Calculated properties

formula & space group & system & method & remark & result \\
\hline
(Gd, F)-codoped ZrO$_{2}$ in the antipolar Pbca structure (3.12% cation and 1.56% anion substitution, respectively) & - & stress-free, one quasi-random Zr31GdO63F cell & DFT-LDA & not checked against measurements & total energy difference with respect to the polar Pca2_1 polymorph -11.9 meV per formula unit \\
an adlayer of PF3 on Al/Ru-terminated RuAl(110) & - & 1.01 nm² cell & rev-vdW-DF2 & - & electron work function at a surface coverage of 3.9 nm⁻² 5.86 eV; mean Bader partial charge summed over each adsorbate, at 3.9 adsorbates per square nanometer -0.09 e; electron work function at a surface coverage of 4.9 nm⁻² 5.92 eV; mean Bader partial charge summed over each adsorbate, at 4.9 adsorbates per square nanometer -0.10 e; electron work function at a surface coverage of 5.9 nm⁻² 5.98 eV; mean Bader partial charge summed over each adsorbate, at 5.9 adsorbates per square nanometer -0.11 e \\
TiSi$_{2}$ (titanium disilicide) & No. 70 & silicon antisite on the titanium site, with a the shortest axis and c the longest & RPBE + dilute-defect thermodynamics & not checked against measurements & effective formation energy at 300 °C in the stoichiometric crystal 2.80 eV; effective defect formation energy E$_{f}$,eff from the local Arrhenius slope of concentration at 300 °C, off-stoichiometric with 0.2 at.% excess Si 0.00 eV; effective defect formation energy E$_{f}$,eff from the local Arrhenius slope of concentration at 300 °C, off-stoichiometric with 0.2 at.% excess Ti 5.11 eV \\
elementary step cyclo[C(CHCH$_{2}$)CHCHCHCHCH]* + O* -> cyclo[C(CHCH)CHCHCHCHCH]* + OH* on the Ru(10$\bar{1}$1) surface & - & - & rev-vdW-DF2 & - & C–H distance in the transition state, breaking bond 1.60 angstrom; H-O bond length in the transition state (forming bond) 1.30 angstrom; rigid-slab imaginary frequency at the first-order saddle point, given as a positive number 1621 1/cm; net charge on the adsorbate at the saddle point (Bader partitioning) -1.38 e; E$_{ZPE}$(TS) − E$_{ZPE}$(IS) -0.14 eV \\
amorphous indium gallium zinc oxide with an atomic ratio of In:Ga:Zn = 3:2:1 & - & O atom (bonded to 2 In and 1 Ga; 2.89 Å from the defect) at an O vacancy holding one H (charge +1; as H on metal; the missing O was bonded to 2 In, 1 Ga and 1 Zn; nearest metals Ga at 1.9 Å, Zn at 2.5 Å, In at 2.7 Å, In at 3.1 Å and In at 3.6 Å) & LAK on r²SCAN geometries & such values missed their lab check; a learned potential made the glass & ¹⁷O NMR quadrupolar coupling parameter C_Q 4.77 MHz \\
clean GaN(10$\bar{1}$0) surface & - & surface Ga atom (bonded to 4 N; 0.8 Å below the surface's top heavy atom; one of 6 alike) & HSE06 ΔSCF on r²SCAN+rVV10 geometries & its lab check passed, but had no case like this & Ga 2p3/2 chemical shift referenced to the substrate's own Ga 2p3/2 line -0.34 eV \\
borosilicate glass with four B to 15 Si (modelled as Si30B8O72) & - & reaction B-O + NH3 → B-NH2 + H-O of one molecule with one B-O bond, at one 1.37 Å bond picked for a low transition state, with the attacked B bonded to 3 O, and the leaving O to 1 B and 1 Si at an angle of 124° to the bond, in the product & r²SCAN+rVV10 & the glass is a bond-switching model & net Bader charge of the boron atom under attack 2.38 e; Bader effective charge of the departing O atom -1.51 e; partial charge (Bader) on the molecule's N -1.62 e; net Bader charge on the transferring H 0.67 e \\
reaction Ni(CO)4(g) + SiH3N(CH3)2(g) → NiSi(s) + CH3NCH2(g) + 4 CO(g) + 2 H2(g) & - & - & CCSD(T) with measured sublimation enthalpies and rev-vdW-DF2's formation energy of the solid & - & enthalpy change of the reaction at 298 K 1.92 eV \\
4H-SiC & P63mc & Ba on Si's site, on the 2a site with 4 C neighbours at a mean 1.88 Å & HSE & the host's gap may be too narrow & (2+/+) thermodynamic transition level above the valence band edge 0.53 eV; (2+/+) thermodynamic transition level below the conduction band edge 2.61 eV; (+/0) thermodynamic transition level above the valence band edge 1.08 eV; (+/0) thermodynamic transition level below the conduction band edge 2.06 eV; (0/−) thermodynamic transition level above the valence band edge 1.45 eV; (0/−) thermodynamic transition level below the conduction band edge 1.69 eV \\
pristine p(2×2)-reconstructed Si(100) with buckled dimers & - & C atom (bonded to 3 H and C; C-C 1.51 Å) of intact adsorbed AlEt3, coverage 0.85 per nm² & r²SCAN ΔSCF on r²SCAN+rVV10 geometries & not checked against measurements; at best metastable, as a reacted form is lower & C 1s binding energy shift relative to C bonded to 3 H and C in gas-phase AlEt3 -1.06 eV; initial-state part of the C 1s shift (relative to C bonded to 3 H and C in gaseous AlEt3) 1.30 eV; final-state (screening) part of the C 1s shift (relative to C bonded to 3 H and C in gaseous AlEt3) -2.36 eV \\
protonolysis reaction Rh(CH$_{2}$CHCH$_{2}$)(CO)$_{2}$(g) + HCl(g) → RhCl(CO)$_{2}$(g) + CH$_{3}$CHCH$_{2}$(g) & - & - & ωB97X-D3(BJ) & - & distance between the newly bonded Rh and Cl atoms in the first product 2.24 angstrom; first-product Mayer bond order for the newly created Rh–Cl bond 0.84; Hirshfeld stockholder charge on the first product's rhodium atom 0.27 e; r(H–C) for the bond formed in the second product 1.10 angstrom; Mayer bond order between the newly bonded H and C atoms in the second product 0.96 \\
bare (110) face of tungsten & - & reaction Mo(CO)6 → Mo(CO)5* + CO* at a full inhibitor layer of thiophene (bound by thiophene → C4H4S*; 2.7 per nm²), 1.48 nm² cell & rev-vdW-DF2//r²SCAN+rVV10 & not checked against measurements; other bonds change too & reaction energy from the separated reactants to the adsorbed products -2.62 eV \\
amorphous InGaZnO4 of low density (5.53 g/cm³) & - & O atom (bonded to 1 In, 1 Ga and 1 Zn; 2.83 Å from the defect) at an O vacancy (charge +2; the missing O was bonded to 2 In, 1 Ga and 1 Zn; nearest metals Zn at 2.2 Å, In at 2.5 Å, In at 2.6 Å, Ga at 3.0 Å and Ga at 3.3 Å) & LAK on r²SCAN geometries & such values missed their lab check; a learned potential made the glass; includes a lasting rearrangement of the glass & ¹⁷O NMR quadrupolar coupling parameter C_Q 5.11 MHz \\
diamond (carbon) & - & silicon on a lattice site, neutral & r²SCAN + T-matrix and Boltzmann transport & this method missed its lab check & κ$_{L}$ at room temperature with 1 × 10¹⁷ defects/cm³ 2330 W/m-K; 300 K lattice thermal conductivity at a defect density of 1E18 cm-3 2240 W/m-K; k$_{L}$ (300 K, defect conc. 1e19 cm⁻³) 1760 W/m-K; lattice contribution to the thermal conductivity at room temperature with 1 × 10²⁰ defects per cm³ 925 W/m-K; lattice thermal conductivity at room temperature for a defect concentration of 1 × 10²¹ cm⁻³ 390 W/m-K \\
gas-phase dissociation Hacac → CH3C(OH)CHCO + CH3 & - & parent molecule: acetylacetone (enol) & ωB97M-V//ωB97X-D3(BJ) & not checked against measurements & bond cleavage energy at 0 K 3.80 eV \\
free-standing TiO$_{2}$(101) thin film (rutile, P42/mnm, 6 cation layers) & - & 2×1 cell, with 5 HF taken up on each face per 50 Å² cell & r²SCAN+rVV10 & not checked against measurements; some molecules are loosely bound and turn easily; sensitive to the arrangement of H; the k-mesh can miss a band edge & two-surface average ionization energy (IE) 7.70 eV; mean of the top- and bottom-surface EAs 5.30 eV; calculated bandgap (counting any surface states) 2.4 eV \\
the reaction Si(CH3)2* → SiCH3* + CH3* on Mo(110) & - & - & optB88-vdW//rev-vdW-DF2 & the same calculation in rev-vdW-DF2 missed its lab check & activation energy from the adsorbed reactant 0.25 eV \\
elementary step cyclo[C(C)CHCHCHCH]* + O* -> cyclo[C(C)CCHCHCH]* + OH* on the Rh(211) surface & - & - & non-spin-polarized r²SCAN+rVV10//rev-vdW-DF2 & the same calculation in rev-vdW-DF2 missed its lab check; these minima needn't be the lowest & forward energy barrier measured from the nearest reactant-side minimum along the reaction path 1.060 eV; reverse barrier height measured from the first local minimum past the saddle point 0.538 eV \\
OH-terminated α-cristobalite SiO$_{2}$(101), 4.9 single SiOH/nm² & - & reaction O-Hf(OEt)3* → O-HfH(OEt)2* + MeCH=O (β-hydride elimination; following O-H* + Hf(OEt)4 → O-Hf(OEt)3* + EtOH; the grafted Hf is bonded to one O and one OH of the surface), 1.63 nm² cell & rev-vdW-DF2//r²SCAN+rVV10 & not checked against measurements & ΔE to the non-interacting products (reaction energy) 2.68 eV; energy change of reaction up to the adsorbed products 1.86 eV; energy needed to release the adsorbed product into the gas phase 0.82 eV \\
α-aluminum(III) oxide & No. 167 & interstitial hydrogen atom, charge -1, atom: Al with 1 H at 1.65 Å and 6 O at 1.87 to 2.16 Å, 1.6 Å from the defect & r²SCAN ΔSCF & such values missed their lab check, which had only other elements & Al 2p XPS chemical shift relative to the defect-free host -0.56 eV; initial-state contribution to the Al 2p core-level shift relative to the perfect crystal -0.36 eV; core-hole screening component of the aluminum 2p XPS chemical shift vs. the defect-free crystal -0.20 eV \\
gaseous CoCl2(NMe3) & - & - & PBE0-D3(BJ) & - & E$_{BS}$(M$_{S}$ = 1/2) − E(S = 3/2) 80.1 kJ/mol \\
TiN(100) clean surface & - & reaction SiMe2(NMe2)2 → SiMe2(NMe2)* + NMe2* (dissociative adsorption), 1.16 nm² cell & r²SCAN+rVV10 & not checked against measurements; its electronic state is in doubt & adsorption energy before reaction (negative if bound) -1.43 eV \\
HfO$_{2}$, tetragonal, S.G. P42/nmc, 6.25% of cation sites occupied by Ti & - & clamped to the polar phase's (111) plane at 0% biaxial strain, in its own lowest orientation, one quasi-random Hf30Ti2O64 cell & GGA-PBEsol & the same calculation in r2SCAN+rVV10 missed its lab check & relative energy with respect to the ferroelectric Pca2_1 film 52.5 meV per formula unit \\
Cl-covered Pd(110) at a coverage of 7.0 Cl atoms/nm², starting from the clean surface & - & removal of one surface atom as Pd(g), 0.86 nm² cell & r²SCAN+rVV10 & not checked against measurements; an upper bound; its electronic state is in doubt; r2SCAN+rVV10's magnetism here may be an artefact & minimum removal energy over the sites sampled, any ligands coming from the surface 4.67 eV \\